formula	symmetry	case	functional	result
Mn2Ba2As2O	C2/m	neutral hydrogen at an interstitial site, 28 atoms/cell	DD-r2SCANH	calculated widest gap near the Fermi level 0.952 eV; calculated gap between filled and empty levels 0.952 eV; net spin moment of the cell 1 μB; largest spin moment on one atom 3.938 μB
Ag4Au5	I4/mmm	(100) surface plane, 17.3-Å-thick slab	HSE12s	work function 4.59 eV
AlIn3N3P	Cm	-	HSEsol	calculated band gap 0.97 eV
ZrHfSbAs	P-3m1	neutral antisite hafnium on the antimony sublattice, 32 atoms/cell	DFT-r2SCAN	density of states within about 0.4 eV of the Fermi level 0.484 states/eV per atom